Calculated properties

Calculations on Ta dissolved in Ru₂Al₃ in I4/mmm, tetragonal (rich limits set by the pure elements or spontaneous vacancies, ignoring other compounds) with RPBE on r2SCAN geometries (remark: the same calculation in r2SCAN missed its lab check; this route is in doubt) yield an equilibrium activation energy Q for diffusion via Ru vacancies in the Ru-rich limit, measured from its lowest-energy site of 8.19 eV, a Ru-rich equilibrium activation enthalpy of diffusion via V_Al, with its most stable site as the zero of energy of 3.05 eV, an Al-rich equilibrium activation enthalpy of diffusion via V_Ru, with its most stable site as the zero of energy of 3.70 eV and an equilibrium activation energy Q for diffusion via Al vacancies in the Al-rich limit, measured from its lowest-energy site of 4.18 eV.